{"compound": "BaLaPSe", "space_group": "#160", "method": "r2SCAN", "incompressibility [GPa]": 54}
{"compound": "Hf4SnSe9Te", "space_group": "Cm", "method": "rVV10", "atomic volume [Å3/atom]": 26.8}
{"compound": "UOs2Si2 (uranium osmium silicide)", "space_group": "#12", "system": "neutral Si monovacancy, 30-atom supercell, referenced to the pure elements", "method": "HSE06", "remark": "doubtful: it includes the strain energy of another functional's geometry", "defect formation energy [eV]": 5.29}
{"compound": "Mg4Co intermetallic", "space_group": "#15", "system": "Fe substitutional on Co, 1 out of 6", "method": "LDA", "DOS near E_F (about ±0.4 eV) [states/eV per atom]": 0.630, "spin polarisation in the vicinity of the Fermi level [%]": -33.13, "cell spin magnetic moment [Bohr magnetons]": 5.872, "maximum spin magnetic moment on a single atom [Bohr magnetons]": 1.931}
{"compound": "Mg2CdZn4O7", "space_group": "R3m", "method": "DD-PBE0", "calculated maximum bandgap in the neighbourhood of the Fermi energy [eV]": 2.698, "calculated highest occupied to lowest unoccupied eigenvalue gap [eV]": 2.698}
{"compound": "TiCo2Pt intermetallic", "space_group": "#131", "system": "neutral Pt antisite on the Ti site, 32-atom supercell", "method": "PBEsol", "DOS near E_F (about ±0.4 eV) [states/eV per atom]": 0.976, "spin polarisation in the vicinity of the Fermi level [%]": -40.30, "cell spin magnetic moment [Bohr magnetons]": 16.28, "maximum spin magnetic moment on a single atom [Bohr magnetons]": 1.221}
{"compound": "ThCuPO", "space_group": "P4/nmm", "system": "(100) surface, 3.9 Å film", "method": "HSEsol", "calculated VBM–CBM gap [eV]": 0.50}
{"compound": "Sb4S2SeTe3", "space_group": "#8", "system": "2D form, 2-layer stack", "method": "rVV10", "energy of cleavage [J/m2]": 0.51}
{"compound": "BaMg2Ga6", "space_group": "Immm", "system": "Zn substituting for Ga (3-fold site), 1 in 24", "method": "r2SCAN", "substitution energy E_sub [eV]": 0.20}
{"compound": "chalcopyrite CuBSe2", "space_group": "I-42d", "system": "Cl substituting for Se, 1 in 16", "method": "PBEsol", "substitution energy E_sub [eV]": 0.84}
{"compound": "HfPt3Se6Te2", "space_group": "#156", "system": "Bi substitutional on Se (site 2 of 6), 1 out of 18", "method": "r2SCAN+D3(BJ)", "cell length a [Å]": 3.820, "unit-cell parameter c [Å]": 22.30, "average distance from the impurity site to the 3 nearest atoms [Å]": 2.758, "relative change in volume per atom [%]": 0.631}
{"compound": "ScPt5Si", "space_group": "P4/mmm", "method": "r2SCAN", "cell length a [Å]": 3.951, "unit-cell parameter c [Å]": 7.013, "crystallographic density D_x [g/cc]": 15.90, "average nearest-neighbour interatomic distance [Å]": 2.553, "average distance between Si and its 8 nearest neighbours [Å]": 2.457}
{"compound": "Mg2ZrTi intermetallic", "space_group": "#99", "system": "(110) face, film 8.4 angstroms in thickness", "method": "SCAN+rVV10", "DOS near E_F (about ±0.2 eV) [states/eV per atom]": 1.048}
{"compound": "PbCl2-type europous chloride", "system": "neutral Cl monovacancy (3-fold site), 24-atom supercell", "method": "N12", "cell spin magnetic moment [Bohr magnetons]": 57, "maximum spin magnetic moment on a single atom [Bohr magnetons]": 6.780}
{"compound": "Cs2TlAs (cesium thallium arsenide)", "space_group": "#38", "system": "(010) face, film 11.2 angstroms in thickness", "method": "r2SCAN", "electron affinity [eV]": 1.42}
{"compound": "MgScZr intermetallic", "space_group": "#129", "system": "neutral Zr antisite on the Sc site, 24-atom supercell, referenced to the pure elements", "method": "OFR2", "remark": "doubtful: it includes the strain energy of another functional's geometry", "defect formation energy [eV]": 0.12}